First-principles data

formula	system	theory	remark	isotropic ¹¹⁵In hyperfine coupling [MHz]	principal ¹¹⁵In hyperfine value (smallest in size) [MHz]	principal ¹¹⁵In hyperfine value (middle in size) [MHz]	principal ¹¹⁵In hyperfine value (largest in size) [MHz]
amorphous In-Ga-Zn-O (In:Ga:Zn = 1:1:2)	In atom (neighbours O at 2.04, 2.06, 2.06 and 2.11 Å; nearest metal Zn at 2.91 Å; 5.27 Å from the defect) at an O vacancy with one H 4.3 Å away (charge 0; as H on metal; the missing O was bonded to 2 In and 2 Zn; the metals nearest to the vacant site are Zn at 1.9 Å, In at 2.1 Å, Zn at 2.2 Å, Zn at 2.6 Å and Zn at 3.2 Å)	r2SCAN meta-GGA	not checked against measurements; a learned potential made the glass; it may ionize in a larger cell; this method's Ga and In couplings were 30 to 70% too small in two measured radicals; the isotropic part lacks core polarization; this form is never the stable one in HSE06	93.7	92.6	93.0	95.5
amorphous In-Ga oxide (In:Ga = 1:2)	In atom (neighbours O at 2.03, 2.19, 2.32, 2.34 and 2.37 Å; nearest metal Ga at 3.19 Å; 1.83 Å from the defect) at an O vacancy (charge +1; the missing O was bonded to 1 In and 2 Ga; nearest metals Ga at 1.6 Å, In at 1.8 Å, Ga at 2.6 Å, Ga at 3.3 Å and In at 3.4 Å)	LAK on r²SCAN geometries	not checked against measurements; a learned potential made the glass; the isotropic part lacks core polarization; this form is never the stable one in HSE06	1050	990	996	1163
a-InGaZnO4 (cooling rate 3 K/ps)	In atom (neighbours O at 2.06, 2.14, 2.17, 2.25, 2.27 and 2.37 Å; nearest metal Zn at 2.96 Å; 5.86 Å from the defect) at an O vacancy holding one H (charge 0; as H on metal; the missing O was bonded to 3 Ga; nearest metals Ga at 1.7 Å, Ga at 1.9 Å, Ga at 2.2 Å, Ga at 3.0 Å and Zn at 3.4 Å)	HSE06 on r²SCAN geometries	not checked against measurements; a learned potential made the glass; this method's Ga and In couplings were 30 to 70% too small in two measured radicals; the isotropic part lacks core polarization; this form is never the stable one in HSE06	37.8	34.6	35.0	43.8